DFT results

Task: estimate the ωB97X-D3(BJ) result for the bimolecular gas-phase abstraction step GeH3 + SnCl4 → GeH3Cl + SnCl3.
Answer: R_Sn–Cl (reacting bond in reactant 1) 2.28 Å, MBO(Sn–Cl) for the reacting bond in the first reactant 1.04 and atomic charge of Sn in the first reactant from Hirshfeld population analysis 0.56 e

Task: estimate the ωB97X-D3(BJ) result for the pre-reaction complex for the gas-phase abstraction reaction SnCl2 + GeH3 → SnCl + GeH3Cl (doublet).
Answer: Sn-Cl bond length (bond that breaks during the reaction) 2.34 Å, Mayer bond order for the tin–chlorine bond that undergoes cleavage in the reaction 0.98, r(Ge–Cl) for the bond made in the reaction 3.94 Å and Ge–Cl Mayer BO (bond made in the reaction) 0.03